| crystal | system | method | remark | result |
|---|---|---|---|---|
| TiCl4 adsorbed on Ge(100)-(2×1) with one SH and one H per dimer, all SH on the same side of the row | molecular adsorbate, areal density 0.78 nm⁻² | r2SCAN+rVV10 | not checked against measurements | adsorption energy, defined as E(adsorbate/surface) − E(surface) − E(free adsorbate) -0.49 eV |
| pyridine adsorbed on amorphous SiO2 with 4.1 Si-CH3 per nm² | molecular adsorbate, areal density 0.69 nm⁻² | RPBE-D3//r2SCAN+rVV10 | not checked against measurements; one small patch, and a learned potential made the glass | adsorption energy, defined as E(adsorbate/surface) − E(surface) − E(free adsorbate) -0.56 eV |
| SiMe3(NMe2) adsorbed on hydroxylated α-Al2O3(0001), with 15.3 bridging OH per nm² | molecular adsorbate, areal density 0.73 nm⁻² | RPA@PBEsol//r2SCAN+rVV10 | not checked against measurements | adsorption energy, defined as E(adsorbate/surface) − E(surface) − E(free adsorbate) -0.52 eV |
| Al(CH3CH(CH2)CH3)2Cl surface species on the Al-terminated (110) facet of Al3Ta | - | rev-vdW-DF2 | this method missed its lab check; a pose with a barely broken bond is lower; some starts fell apart, so it may be short-lived | energy of adsorption (negative = exothermic) -1.76 eV; formation energy referenced to solid Al and gas-phase CH4, HCl and H2 2.25 eV |
| Hf(NEtMe)4 adsorbed on bare α-MoO3(010) | molecular adsorbate, areal density 0.77 nm⁻² | HSE06-D3//r2SCAN+rVV10 | not checked against measurements; the program warned about an electronic state; the gap nearly closes, so it's sensitive to the cell and method | adsorption energy, defined as E(adsorbate/surface) − E(surface) − E(free adsorbate) -1.36 eV |
| NiCp2 adsorbed on Ru(0001), with a quarter layer of O in hcp hollows (2×2) | coverage 0.99 per nm², intact | rev-vdW-DF2 | not checked against measurements; partly dissociated, with a bond stretched by over 18% | adsorption energy, defined as E(adsorbate/surface) − E(surface) − E(free adsorbate) -1.43 eV |
| SiH3(NiPr2) adsorbed on the bare (110) facet of Mo | molecular adsorbate, areal density 0.89 nm⁻² | vdW-DF2 | the same calculation in r2SCAN+rVV10 missed its lab check; at best metastable, as a reacted form is lower in r2SCAN+rVV10 | adsorption energy, defined as E(adsorbate/surface) − E(surface) − E(free adsorbate) -1.40 eV |
| acetylacetone (enol) adsorbed on fluorinated monoclinic HfO2(-111), with 18.3 F per nm² | molecular adsorbate, areal density 0.76 nm⁻² | ωB97M-V//r2SCAN+rVV10 | not checked against measurements; the surface is metastable, as it has a lower form; a bond of the surface opens | adsorption energy, defined as E(adsorbate/surface) − E(surface) − E(free adsorbate) -1.68 eV |